First-principles data

[r²SCAN] Si in the Σ5 (001) twist grain boundary of BCC W, areal solute density 1/1.00 nm⁻² (remark: this method missed its lab check): segregation energy at the preferred site with respect to the substitutional position in bulk W (negative = exothermic) = -1.63 eV